First-principles data

Within r2SCAN molecular dynamics, the recoil ejection of SiCl3 from the surface of Si0.5Ge0.5(100)-(2×1), with one H on each dimer atom, then modified (added HCl: 3.3 per nm²) (kick along the outward normal to the group SiCl3 as a whole, which has 1 Si-Ge bond to the surface and whose Si lies 1.19 Å below the highest atom, 1.22 nm² cell at 0 K, one trajectory after a recoil of 4.139 eV) is found to have an upward displacement of the SiCl3 after 22.79 fs of 0.54 angstrom, an upward displacement of the SiCl3 after 46.99 fs of 1.04 angstrom, an upward displacement of the SiCl3 after 75.59 fs of 1.52 angstrom, an upward displacement of the SiCl3 after 112.99 fs of 2.01 angstrom and an upward displacement of the SiCl3 after 170.19 fs of 2.51 angstrom.